Simulation summary

DFT-r2SCAN predicts that rhombohedral In$_{2}$O$_{3}$ (space group R3m, No. 160) has an electron density of states mass of 0.18 m_e, an effective density of conduction states at 300 K of 1.9e+18 per cm³, a distance to the next conduction band of 4.02 eV, a hole mass of 2.5 m_e, a hole density of states mass of 10 m_e and an effective density of valence states at 300 K of 7.9e+20 per cm³. r2SCAN+rVV10 gives trigonal ScGdCs$_{2}$Se$_{4}$ (space group P$\bar{3}$m1, No. 164) an electron density of states mass of 1.5 m_e, an effective density of conduction states at 300 K of 4.4e+19 per cm³, a distance to the next conduction band of its spin of 0.00 eV, a hole mass of 0.95 m_e, a hole density of states mass of 2.6 m_e and an effective density of valence states at 300 K of 1e+20 per cm³.